DFT results

Q: What does GGA-PBEsol give for perovskite-type BiAlO₃ (stress-free, space group R3c, pseudocubic axes a ≤ b ≤ c, single domain at 0 K and fixed strain) (remark: not checked against measurements; the cell is polar, so this may be a frozen ferroelectric's response)?
A: The differential permittivity along c averaged over fields from −1 to +1 MV/cm is 54.5, the ΔP_c at 1 MV/cm (E ∥ c, stiffer sense) is 4.36 μC/cm², the stored energy density at 1 MV/cm along c (stiffer field polarity) is 2.12 J/cm³, the field-induced polarization at 1 MV/cm along c (softer field polarity) is 5.11 μC/cm² and the ESD at 1 MV/cm (along c, softer polarity) is 2.65 J/cm³.

Task: estimate the LDA result for a coherent rutile TiO₂/HfO₂ multilayer with periodic (110) stacking (2 and 2 cation planes in turn, stress-free, space group P-1, the ideal rutile cell's axes a ≤ b, single domain at 0 K and fixed strain) (remark: the same calculation in r2SCAN+rVV10 missed its lab check; undoped rutile TiO2 comes out much too soft).
Answer: finite-field dielectric constant along the stacking direction between ±1 MV/cm 43.3, P(1 MV/cm) − P(0) normal to the layers 3.75 μC/cm² and energy-storage density W at E = 1 MV/cm (E ⊥ layers) 1.87 J/cm³